{"compound": "Al3InS6", "space_group": "Cm", "system": "+2% biaxial strain in the (001) plane", "method": "HSE06 hybrid DFT", "theoretical smallest direct gap [eV]": 3.594}
{"compound": "CaScAu₂Ga₂", "space_group": "P-3m1, #164", "method": "DFT (PBEsol)", "volume [Å³ per atom]": 20}
{"compound": "InAl₄SbAs₄", "space_group": "Imm2, #44", "method": "HSE06 hybrid DFT", "theoretical band gap [eV]": 1.6}
{"compound": "MgZn₂In₂Se₆", "space_group": "P1, #1", "system": "+1% biaxial strain in the (100) plane", "method": "DFT (PBEsol)", "energy relative to the unstrained cell [meV/atom]": 1.067, "mean in-plane stress, positive in tension [GPa]": 0.658}
{"compound": "Al4P3As", "space_group": "Amm2", "method": "r2SCAN meta-GGA", "lowest optical phonon at the zone centre (negative if imaginary) [cm⁻¹]": 92.94, "mean lattice thermal conductivity at 300 K [W/(m K)]": 56.97, "mean lattice thermal conductivity at 300 K with a single isotope of each element [W/(m K)]": 56.97}
{"compound": "AgCu₂Sn₂", "space_group": "P-6m2, #187", "method": "MS0", "density of states within about 0.2 eV of the Fermi level [states/eV per atom]": 0.357}
{"compound": "Al₇As₅Sb₂", "space_group": "I-4m2, #119", "method": "HSE06 hybrid DFT", "theoretical band gap [eV]": 1.7}
{"compound": "gamma-SeO₂", "space_group": "Pmc2₁, #26", "method": "r2SCAN+D3(BJ)", "remark": "without LO-TO splitting", "top optical phonon [cm⁻¹]": 940}
{"compound": "KLaTi₂O₆", "space_group": "C2/m, #12", "method": "PBEsol+DMFT", "largest lasting moment of a d shell in the paramagnet [μB]": 0.000, "largest instantaneous moment of a d shell [μB]": 1.202}
{"compound": "MgZnS₂", "space_group": "Pna2₁, #33", "system": "+0.5% biaxial strain in the (001) plane", "method": "HSE06 hybrid DFT", "theoretical smallest direct gap [eV]": 3.976}
{"compound": "Hf₂C", "space_group": "P-3m1, #164", "method": "DFT (PBEsol)", "resistivity at 300 K [μΩ cm]": 22}
{"compound": "Ge₂SnS₄", "space_group": "C2/m, #12", "method": "DFT-LDA", "remark": "doubtful: it includes the strain energy of another functional's geometry", "energy of formation [eV per atom]": -0.4}